{"formula": "Ni2SbSc(10-10) surface", "sg": "P63/mmc", "case": "10.9 Å thick film", "xc": "r2SCAN meta-GGA", "calculated band gap [eV]": 0.00}
{"formula": "Ag2MgSiTe4", "sg": "I-42m", "xc": "optB88-vdW", "hole mass (harmonic mean over directions) [m_e]": 0.177}
{"formula": "ordered PbSnSe0.75Te1.25", "sg": "Cm", "xc": "HSE06 hybrid DFT", "calculated widest gap near the Fermi level [eV]": 0.559, "calculated gap between filled and empty levels [eV]": 0.559}
{"formula": "LiAlP2S6", "case": "Pb substituting for P in a sheet, 1 in 8", "xc": "r2SCAN meta-GGA", "ionization potential [eV]": 6.52}